First-principles data

Calculations on InB4N5 [I-4] with SevenNet-l3i5 (machine-learned potential) yield a lowest optical phonon frequency at Γ (imaginary shown as negative) of 232.9 cm⁻¹. Calculations on CoYKCl6 [P312] with GGA-PBEsol yield a lowest optical phonon frequency at Γ (imaginary shown as negative) of 46.22 cm⁻¹. With HSE, we obtain for Cu4Nb [I4/m] a lowest optical phonon frequency at Γ (imaginary shown as negative) of 131.5 cm⁻¹. Calculations on Tl2CuAuI6 [I4/mmm] with GGA-PBEsol yield a lowest optical phonon frequency at Γ (imaginary shown as negative) of -33.61 cm⁻¹. Calculations on Mg2GaVO6 [R3] with SevenNet-l3i5 (machine-learned potential) yield a lowest optical phonon frequency at Γ (imaginary shown as negative) of 128.5 cm⁻¹. Calculations on PbHgKCs [Ama2] with r²SCAN yield a lowest optical phonon frequency at Γ (imaginary shown as negative) of 29.71 cm⁻¹. Calculations on Ga3Se2S [P3m1] with PET-OMat-S+D3(BJ) (machine-learned potential) yield a lowest optical phonon frequency at Γ (imaginary shown as negative) of 16.33 cm⁻¹. With vdW-DF-C09, we obtain for InAgMg5 [P4/mmm] a lowest optical phonon frequency at Γ (imaginary shown as negative) of 88.51 cm⁻¹. Calculations on Mo3NbTa2 [R-3m] with PET-MAD-S 1.6 (machine-learned potential) yield a lowest optical phonon frequency at Γ (imaginary shown as negative) of 110.1 cm⁻¹. Calculations on CuPtCo4 [P-6] with r²SCAN yield a lowest optical phonon frequency at Γ (imaginary shown as negative) of 125.4 cm⁻¹. With HSE06+D3, we obtain for ZnPbTe2 [R3m] a lowest optical phonon frequency at Γ (imaginary shown as negative) of 19.59 cm⁻¹. Calculations on Fe3Ti3CN5 [P3m1] with PET-OMat-S (machine-learned potential) yield a lowest optical phonon frequency at Γ (imaginary shown as negative) of -82.76 cm⁻¹.